Q: What does r²SCAN+rVV10 give for a (0001)-oriented surface of Co-Sn compound Co<sub>2</sub>Sn<sub>3</sub> (space group P6<sub>3</sub>/mmc) (12.6 Å film)?
A: The surface energy γ is 1.0 J/m2.

Q: What does PBEsol+SOC give for the Pd-Ni-Au compound Pd<sub>2</sub>NiAu (space group P4/mmm)?
A: The net spin moment is 0.3 μ_B/atom.

Task: estimate the DFT (r2SCAN) result for a neutral Mn vacancy in MnPt4Pd3 (space group I4/mmm) (32-atom cell).
Answer: average outward displacement of the defect's nearest neighbors -0.034 Å and maximum host-atom displacement 0.071 Å

Q: What does DFT (PBEsol) give for the (11-20) surface of Hf2ZrSiC4 (space group P3m1) (7.0 Å film)?
A: The E<sub>vac</sub> − E<sub>VBM</sub> is 3.7 eV.